Calculated properties

* Cu [Fm-3m], In-Pd pair (In on Cu's site and Pd on Cu's site), 108-site supercell, 3.53 Å apart, on lattice sites 3.57 Å apart, sharing 4 host neighbours: r2SCAN closest Pd-Cu contact 2.58 Å, distance of the palladium atom from its nominal lattice position 0.02 Å